lithium thallium manganese bromide Li2TlMnBr6 (P-1, no. 2)
functional: PET-OMat-S (machine-learned potential)
E_form: -1.2 eV per atom